Calculated properties

Cd1 Mg2 Se5 Zn2 (No. 119) / HSE06 hybrid DFT / theoretical minimum direct band gap: 2.59 eV
Ga1 Pt3 Sc4 (No. 166) / r2SCAN meta-GGA / total magnetic moment per atom: 0.00 μ_B/atom